Compound, Symmetry, Method, Remark, Result
FeMgSc3, No. 51, r2SCAN, -, Sc 3d orbital occupancy per atom 2.0; Sc 3d-band center vs. E_F (occupied states) -1.25 eV; Fe 3d orbital occupancy per atom 6.9; Fe 3d-band center vs. E_F (occupied states) -1.92 eV
BiZnF5, P21/c, r2SCAN shifted to the HSE06 gap+SOC, -, index of refraction at 589 nm for light polarized 31° from the c-axis 1.67; real part of the refractive index for E ∥ b at 589 nm 1.69; principal refractive index at 589 nm (36° from a) 1.71
Ga4AgPd, No. 70, r2SCAN, -, C_abs/V of a small sphere in water (400–700 nm) 12 μm²/μm³; C_abs/V of a small sphere in water (700–1350 nm) 4.4 μm²/μm³
Ir2Ti2Mg, No. 127, r2SCAN, -, Fermi-level density of states g(E_F) in the presence of SOC 0.63 per eV per atom; cohesive energy E_c including the spin-orbit interaction 5.49 eV/atom
dysprosium gallium garnet (Ga5Dy3O12), -, r2SCAN shifted to the HSE06 gap, 4f levels left out, n_∞ 1.90; ion-clamped dielectric constant 3.59; refractive index at 589 nm 1.92; Abbe value 49; direct-transition absorption onset at α = 1 × 10⁴ cm⁻¹ 5.29 eV; calculated absorption onset relative to the band gap 0.00 eV
Ca2Sr5, No. 12, r2SCAN, -, NN Sr–Sr separation 4.14 Å; NN Ca–Ca separation 4.15 Å
ScMgRh4Ga2, P4/mmm, r2SCAN, -, C_abs/V of a small sphere in water (400–700 nm) 15 μm²/μm³; C_abs/V of a small sphere in water (700–1350 nm) 5.7 μm²/μm³
NpCeNa2N4, No. 10, HSE06, -, calculated band gap E_g 2.17 eV
InCu2Ho2, No. 127, r2SCAN, -, C_abs/V of a small sphere in water (400–700 nm) 20 μm²/μm³; C_abs/V of a small sphere in water (700–1350 nm) 5.5 μm²/μm³
V4Mn5Al, P4/mmm, r2SCAN, -, Re(ε) at 633 nm 4.4; imaginary part of the dielectric constant at a wavelength of 633 nm 17
InZn2MgAc, No. 119, r2SCAN, -, E_form -0.41 eV/atom
Sn4Cu3MgCa2, No. 115, r2SCAN, -, "CIE L* 74; CIELAB a* (+ red, − green) 2; CIELAB yellow-blue coordinate b* -1; C* (CIELAB color) 2"
Am4Pa2O11, No. 5, r2SCAN, -, shortest Pa–O distance 2.22 Å; shortest Am–O distance 2.32 Å
AlAg3Sr, No. 63, r2SCAN, -, "CIE L* 87; CIELAB a* (+ red, − green) -1; CIELAB yellow-blue coordinate b* 7; C* (CIELAB color) 7"
PuPbNa2Cl8, No. 10, r2SCAN+U, -, ⟨V_Bader⟩(Na) 9.7 Å³; ⟨V_Bader⟩(Pb) 25.1 Å³; ⟨V_Bader⟩(Pu) 18.1 Å³; ⟨V_Bader⟩(Cl) 35.4 Å³
AlIrMnTi, No. 119, r2SCAN, -, "Ti 3d orbital occupancy per atom 2.9; titanium 3d band centre (filled states only, valence band top at zero) -2.43 eV; Mn 3d orbital occupancy per atom 5.7; manganese 3d band centre (filled states only, valence band top at zero) -2.99 eV; Ir 5d orbital occupancy per atom 8.0; iridium 5d band centre (filled states only, valence band top at zero) -3.57 eV"